Simulation summary

Pd4SiGe [Imma] was studied in r²SCAN, where its avg. distance from Ge to its 9 NNs equals 2.610 Å.